Computed values

Crystal & Case & Functional & Remark & Result \\
\hline
amorphous In-Zn oxide (In:Zn = 2:1) & O atom (bonded to 2 In and 2 Zn; 2.94 Å from the defect) at interstitial H (charge -1; as a hydroxyl; nearest metals Zn at 2.4 Å, Zn at 2.7 Å, Zn at 2.7 Å, In at 2.8 Å and In at 2.9 Å) & LAK on r2SCAN geometries & such values missed their lab check; a learned potential made the glass; it may ionize in a larger cell; metals trap two of the electrons, and in HSE06 such forms are almost never as stable as charge +1; includes a lasting rearrangement of the glass & quadrupole coupling C_Q of ¹⁷O -2.87 MHz \\
a-GaZnO (Ga:Zn = 2:1) & O atom (bonded to 3 Ga; 2.96 Å from the defect) at an O vacancy holding two H (charge +2; as one H on metal and a hydroxyl; the missing O was bonded to 2 Ga and 1 Zn; nearest metals Ga at 1.8 Å, Ga at 1.9 Å, Zn at 3.2 Å, Ga at 3.4 Å and Ga at 3.5 Å) & r2SCAN meta-GGA & such values missed their lab check; a learned potential made the glass & quadrupole coupling C_Q of ¹⁷O 4.57 MHz; field-gradient asymmetry η 0.53 \\
amorphous In-Ga-Zn oxide (In:Ga:Zn = 2:3:1) & O atom (bonded to 2 In and 2 Ga; 3.59 Å from the defect) at interstitial H (charge -1; as a hydroxyl; nearest metals Ga at 2.4 Å, Zn at 2.6 Å, In at 2.8 Å, Ga at 3.0 Å and Ga at 3.1 Å) & LAK on r2SCAN geometries & such values missed their lab check; a learned potential made the glass; metals trap two of the electrons, and in HSE06 such forms are almost never as stable as charge +1; includes a lasting rearrangement of the glass & quadrupole coupling C_Q of ¹⁷O 3.45 MHz \\
amorphous In-Ga-Zn oxide (In:Ga:Zn = 3:2:1) & O atom (bonded to 2 In, 1 Ga and 1 Zn at 1.90 to 2.26 Å), defect-free, quenched sample 8 & LAK on r2SCAN geometries & such values missed their lab check; a learned potential made the glass & quadrupole coupling C_Q of ¹⁷O 1.55 MHz \\
a-InZnO (In:Zn = 1:3) & O atom (bonded to 1 In and 2 Zn; to 1 In and 3 Zn without the defect; 3.43 Å from the defect) at an O vacancy with one H 3.2 Å away (charge -1; as H on metal; the missing O was bonded to 4 Zn; the metals nearest to the vacant site are Zn at 1.5 Å, Zn at 1.6 Å, Zn at 2.0 Å, Zn at 2.7 Å and Zn at 3.2 Å) & HSE06 on r2SCAN geometries & such values missed their lab check; a learned potential made the glass; it may ionize in a larger cell; metals trap two of the electrons, and in HSE06 such forms are almost never as stable as charge +1 & quadrupole coupling C_Q of ¹⁷O 3.84 MHz \\
a-InGaO (In:Ga = 2:1) & O atom (bonded to 3 In and 1 Ga; 3.24 Å from the defect) at interstitial H (charge -1; as a hydroxyl; nearest metals Ga at 2.3 Å, Ga at 2.4 Å, In at 2.6 Å, In at 2.8 Å and Ga at 3.0 Å) & r2SCAN meta-GGA & such values missed their lab check; a learned potential made the glass; it may ionize in a larger cell; metals trap two of the electrons, and in HSE06 such forms are almost never as stable as charge +1; includes a lasting rearrangement of the glass & quadrupole coupling C_Q of ¹⁷O -1.46 MHz; field-gradient asymmetry η 0.54 \\
non-crystalline In₂O₃ & O atom (bonded to 4 In at 2.08 to 2.38 Å), defect-free, quenched sample 5 & LAK on r2SCAN geometries & such values missed their lab check; a learned potential made the glass & quadrupole coupling C_Q of ¹⁷O 1.79 MHz \\
a-GaZnO (Ga:Zn = 1:2) & O atom (bonded to 1 Ga and 2 Zn; 2.90 Å from the defect) at interstitial H (charge -1; as H on metal; nearest metals Ga at 1.6 Å, Zn at 2.9 Å, Zn at 3.1 Å, Ga at 3.2 Å and Zn at 3.4 Å) & HSE06 on r2SCAN geometries & such values missed their lab check; a learned potential made the glass; usually not the lowest form at this charge & quadrupole coupling C_Q of ¹⁷O 5.62 MHz \\